Simulation summary

formula; case; functional; remark; result
amorphous Si3N4 with 4.3 NH2 and 4.3 NH per nm²; trichloro(propyl)silane adsorbed, 1.16 nm² cell; r2SCAN+rVV10; "one patch of a glass that a learned potential made; the slab has a lower form"; "shortest distance from the molecule's Cl to the surface's H 2.68 Å; net Bader charge of the adsorbed molecule -0.02 e"
amorphous Al2O3 with 7.2 OH per nm²; "MoO2Cl2 adsorbed on a full inhibitor layer of ethanol (bound by EtOH + OH* → C2H5O* + H2O; 5.4 per nm²), 1.11 nm² cell"; r2SCAN+rVV10; "one patch of a glass that a learned potential made; the slab has a lower form"; "shortest distance from the molecule's Cl to the surface's H 2.04 Å; shortest distance from the molecule's Mo to an inhibitor's O 2.04 Å; height of the precursor's Mo above the undisturbed layer's top heavy atom -1.5 Å; net Bader charge of the adsorbed molecule -0.20 e"
amorphous Ta₂O₅ with 4.7 OH/nm²; "HfCl4 adsorbed on a full inhibitor layer of (dimethylamino)trimethylsilane (bound by SiMe3(NMe2) + H* → SiC3H9* + C2H7N; 3.9 per nm²), less one molecule per cell,, in-plane cell area 1.27 nm²"; r2SCAN+rVV10; "one patch of a glass that a learned potential made; the slab has a lower form"; "shortest distance from the molecule's Cl to the surface's H 2.10 Å; shortest distance from the molecule's Hf to the surface's O 2.19 Å; height of the precursor's Hf above the undisturbed layer's top heavy atom 0.0 Å; net Bader charge of the adsorbed molecule -0.06 e"
amorphous SiO2 with 4.1 OH per nm²; "MoOCl4 adsorbed on a full inhibitor layer of butylphosphonic acid (bound by BuPO3H2 + OH* → PC4H10O3* + H2O; 3.4 per nm²), less one molecule per cell,, 1.45 nm² cell"; r2SCAN+rVV10; "one patch of a glass that a learned potential made; the slab has a lower form"; "shortest distance from the molecule's Cl to the surface's H 2.21 Å; shortest distance from the molecule's Mo to an inhibitor's O 2.17 Å; height of the precursor's Mo above the undisturbed layer's top heavy atom -2.9 Å; net Bader charge of the adsorbed molecule -0.09 e"